Calculated properties

crystal; space group; case; method; result; measured
cubic OsV; #221; -; r²SCAN; "density 14.69 g/cm³; energy above competing phases 13 meV/atom; cohesive energy 6.72 eV/atom; states at Fermi level 0.76 per eV per atom"; -
tetragonal ordered GeTe0.5S1.5; #82; -; r²SCAN; "density 3.76 g/cm³; energy above competing phases 35 meV/atom; cohesive energy 3.43 eV/atom"; -
VSbO5; Pnma; -; r2SCAN+U+rVV10; "density 4.42 g/cm³; energy above competing phases -14 meV/atom"; -
trigonal MgYLiBN3; #156; -; r²SCAN; "density 3.29 g/cm³; energy above competing phases 75 meV/atom; cohesive energy 5.25 eV/atom"; -
NaBC; P-6m2; -; r²SCAN; "density 2.68 g/cm³; energy above competing phases 27 meV/atom; cohesive energy 5.07 eV/atom"; -
K4Na14Ba9O18; P-3m1; -; r2SCAN+rVV10; "density 4.20 g/cm³; energy above competing phases 19 meV/atom; cohesive energy 3.94 eV/atom"; -
trigonal Sc4Y7SbN12; #156; -; r2SCANh; "density 5.56 g/cm³; energy above competing phases 141 meV/atom"; -
orthorhombic AgCs2SbTe4; #70; -; r2SCAN+rVV10; "density 5.28 g/cm³; cohesive energy 2.78 eV/atom"; -
trigonal Ga2Ti3N2; #164; -; r²SCAN; "density 5.78 g/cm³; energy above competing phases 34 meV/atom; cohesive energy 5.49 eV/atom; states at Fermi level 0.38 per eV per atom"; -
monoclinic Nb6Sb4HTe10; #8; without spin polarization; r2SCAN+rVV10; "density 7.93 g/cm³; cohesive energy 4.18 eV/atom; states at Fermi level 0.325 per eV per atom"; -
monoclinic SbTe2; #12; -; r2SCAN+D4; density 5.81 g/cm³; -
trigonal Mg8Cu2S9; #162; -; r2SCAN+rVV10; "density 3.11 g/cm³; energy above competing phases 52 meV/atom; cohesive energy 4.07 eV/atom"; -
TlCu4S3; P4/mmm; -; r²SCAN; "density 6.59 g/cm³; energy above competing phases 6 meV/atom; cohesive energy 3.61 eV/atom; states at Fermi level 0.45 per eV per atom"; -
orthorhombic IrRu2W; #40; -; r²SCAN; "density 16.96 g/cm³; energy above competing phases 13 meV/atom; cohesive energy 7.15 eV/atom; states at Fermi level 0.63 per eV per atom"; -
monoclinic TaSn11Mg5CuO30; #8; -; HSE06; "density 5.73 g/cm³; energy above competing phases 79 meV/atom"; -
AuHf2Ti9O24; P2; -; HSE06; "density 5.95 g/cm³; energy above competing phases 87 meV/atom"; -
monoclinic Nb4CsO10; #12; -; r²SCAN; "density 4.37 g/cm³; energy above competing phases 77 meV/atom; cohesive energy 6.42 eV/atom; states at Fermi level 0.14 per eV per atom"; -
orthorhombic rhodium; #38; -; r²SCAN; "density 11.53 g/cm³; cohesive energy 5.23 eV/atom; states at Fermi level 1.49 per eV per atom"; Rh (Fm-3m): density = 12450 kg/m³, or 12.45 g/cm³ (300 K), cohesive energy = 5.98 eV per atom (heat of sublimation)
β-lithium orthovanadate; -; -; r2SCAN+U+rVV10; "density 2.72 g/cm³; energy above competing phases -150 meV/atom"; -
Pb2NiF6; P42/ncm; -; r2SCAN+U; "density 7.82 g/cm³; energy above competing phases -12 meV/atom"; -
rhombohedral CuIr; #166; -; r²SCAN; "density 16.20 g/cm³; energy above competing phases 88 meV/atom; cohesive energy 5.42 eV/atom; states at Fermi level 1.02 per eV per atom"; -
RbAu; Cmcm; -; optB86b-vdW; "density 6.69 g/cm³; energy above competing phases -4 meV/atom"; RbAu (CsCl type, Pm-3m): density = 6.78 g/cm³
tetragonal CuLiO2; #115; -; r2SCAN+U; "density 4.35 g/cm³; energy above competing phases 49 meV/atom"; -
trigonal Be3Cu2Ni; #164; -; r²SCAN; "density 6.36 g/cm³; energy above competing phases 20 meV/atom; cohesive energy 4.18 eV/atom; states at Fermi level 0.32 per eV per atom"; -